Computed values

HSE06 gives Ca3AsBrCl2 (P4/mmm) an average volume per atom of 28.3 A^3/atom. r2SCAN gives Ca3Au2Zn2Sb4 (P-3m1) (biaxial ε∥ = -2.4%, (0001) plane) an average volume per atom of 25.1 A^3/atom. BLYP predicts that LiMgPtSb (F-43m) has an average volume per atom of 18.6 A^3/atom. PBEsol gives Ca2Rh (Pnma) an average volume per atom of 24.2 A^3/atom.